Cu(111) (clean) vs. a-HfO₂ (6.7 OH nm⁻²), initial uptake of (cyclopentadienyl)tris(dimethylamido)hafnium after the inhibitor pyridine (100 Pa; a layer with a one-molecule gap in each cell wherever it stays), gas-phase precursor at a pressure of 10 Pa; transition-state theory on optB88-vdW//r²SCAN+rVV10 (no better than guessing on published processes) (remark: r2SCAN+rVV10 missed its lab check on sticking probabilities; first steps on ideal surfaces, not a film's selectivity; one patch of a glass that a learned potential made; this approach missed its lab check on selectivity; uptake on Cu(111) is rough); log10(R_Cu(111)/R_HfO₂) for uptake at 150 °C: -0.1; log10(R_Cu(111)/R_HfO₂) for uptake at 250 °C: -0.8; log10(R_Cu(111)/R_HfO₂) for uptake at 350 °C: -1.6